formula  symmetry  functional  result
C$_{14}$H$_{14}$Cl$_2$N$_4$Pb  #13  r2SCAN with spin–orbit coupling  energy separation of the spin-split valence bands 0.00 meV; spin-splitting parameter α of the valence band 0.00 eV Å; conduction band spin-splitting energy 0.00 meV; conduction-band spin-splitting coefficient α 0.00 eV Å
CsO$_{12}$Se$_2$V$_3$  #173  r2SCAN with spin–orbit coupling  energy separation of the spin-split valence bands 0.00 meV; conduction band spin-splitting energy 0.00 meV
BaGeLi$_2$S$_4$  #121  r2SCAN with spin–orbit coupling  energy separation of the spin-split valence bands 0.00 meV; conduction band spin-splitting energy 0.00 meV
KO$_5$SnV  #15  r2SCAN with spin–orbit coupling  energy separation of the spin-split valence bands 0.00 meV; spin-splitting parameter α of the valence band 0.00 eV Å; conduction band spin-splitting energy 0.00 meV; conduction-band spin-splitting coefficient α 0.00 eV Å
melilite-type Be$_2$GeO$_7$Y$_2$  -  r2SCAN with spin–orbit coupling  energy separation of the spin-split valence bands 0.00 meV; conduction band spin-splitting energy 0.00 meV
Sillén X1 phase BaBiBrO$_2$  -  r2SCAN with spin–orbit coupling  energy separation of the spin-split valence bands 0.00 meV; spin-splitting parameter α of the valence band 0.00 eV Å; conduction band spin-splitting energy 0.00 meV; conduction-band spin-splitting coefficient α 0.00 eV Å
BaBiIMg  #166  r2SCAN with spin–orbit coupling  energy separation of the spin-split valence bands 0.00 meV; spin-splitting parameter α of the valence band 0.00 eV Å; conduction band spin-splitting energy 0.00 meV; conduction-band spin-splitting coefficient α 0.00 eV Å
AgBiO$_6$Y$_2$  #146  r2SCAN with spin–orbit coupling  energy separation of the spin-split valence bands 26 meV; spin-splitting parameter α of the valence band 0.12 eV Å; conduction band spin-splitting energy 0.00 meV
C7H10O5  P21  r2SCAN with spin–orbit coupling  energy separation of the spin-split valence bands 0.00 meV; conduction band spin-splitting energy 0.00 meV
NaGaAs  C2/m  r2SCAN with spin–orbit coupling  energy separation of the spin-split valence bands 0.00 meV; spin-splitting parameter α of the valence band 0.00 eV Å; conduction band spin-splitting energy 0.00 meV; conduction-band spin-splitting coefficient α 0.00 eV Å
BaTe$_2$  #62  r2SCAN with spin–orbit coupling  energy separation of the spin-split valence bands 0.00 meV; spin-splitting parameter α of the valence band 0.00 eV Å; conduction band spin-splitting energy 0.00 meV; conduction-band spin-splitting coefficient α 0.00 eV Å
AgCs$_2$I$_6$Sb  #225  r2SCAN with spin–orbit coupling  energy separation of the spin-split valence bands 0.00 meV; spin-splitting parameter α of the valence band 0.00 eV Å; conduction band spin-splitting energy 0.00 meV; conduction-band spin-splitting coefficient α 0.00 eV Å
As$_3$GeSi$_2$  #12  r2SCAN with spin–orbit coupling  energy separation of the spin-split valence bands 0.00 meV; spin-splitting parameter α of the valence band 0.00 eV Å; conduction band spin-splitting energy 0.00 meV; conduction-band spin-splitting coefficient α 0.00 eV Å
CuF$_6$HSr  #2  r2SCAN with spin–orbit coupling  energy separation of the spin-split valence bands 0.00 meV; spin-splitting parameter α of the valence band 0.00 eV Å; conduction band spin-splitting energy 0.00 meV; conduction-band spin-splitting coefficient α 0.00 eV Å
BBe$_2$CsF$_2$O$_3$  #155  r2SCAN with spin–orbit coupling  energy separation of the spin-split valence bands 9 meV; spin-splitting parameter α of the valence band 0.06 eV Å; conduction band spin-splitting energy 0.00 meV
C6H6CdN8O4  C2/c  r2SCAN with spin–orbit coupling  energy separation of the spin-split valence bands 0.00 meV; spin-splitting parameter α of the valence band 0.00 eV Å; conduction band spin-splitting energy 0.00 meV; conduction-band spin-splitting coefficient α 0.00 eV Å
Bi$_{12}$O$_{20}$Sn  #197  r2SCAN with spin–orbit coupling  energy separation of the spin-split valence bands 2 meV; conduction band spin-splitting energy 150 meV
KLi2BiCl6  R-3  r2SCAN with spin–orbit coupling  energy separation of the spin-split valence bands 0.00 meV; spin-splitting parameter α of the valence band 0.00 eV Å; conduction band spin-splitting energy 0.00 meV; conduction-band spin-splitting coefficient α 0.00 eV Å
ZnSbO2Cl  P21/m  r2SCAN with spin–orbit coupling  energy separation of the spin-split valence bands 0.00 meV; spin-splitting parameter α of the valence band 0.00 eV Å; conduction band spin-splitting energy 0.00 meV; conduction-band spin-splitting coefficient α 0.00 eV Å
Na3TeCl7  Cm  r2SCAN with spin–orbit coupling  energy separation of the spin-split valence bands 6 meV; conduction band spin-splitting energy 26 meV; conduction-band spin-splitting coefficient α 0.24 eV Å
Ba(SeH)F  Amm2  r2SCAN with spin–orbit coupling  energy separation of the spin-split valence bands 0.00 meV; spin-splitting parameter α of the valence band 0.05 eV Å; conduction band spin-splitting energy 0.00 meV; conduction-band spin-splitting coefficient α 0.17 eV Å
MgNaP  #129  r2SCAN with spin–orbit coupling  energy separation of the spin-split valence bands 0.00 meV; spin-splitting parameter α of the valence band 0.00 eV Å; conduction band spin-splitting energy 0.00 meV; conduction-band spin-splitting coefficient α 0.00 eV Å
Ba$_3$O$_4$Sn  #31  r2SCAN with spin–orbit coupling  energy separation of the spin-split valence bands 0.00 meV; spin-splitting parameter α of the valence band 0.09 eV Å; conduction band spin-splitting energy 0.00 meV
AgAlSe$_4$Sn  #82  r2SCAN with spin–orbit coupling  energy separation of the spin-split valence bands 0.00 meV; spin-splitting parameter α of the valence band 0.11 eV Å; conduction band spin-splitting energy 0.00 meV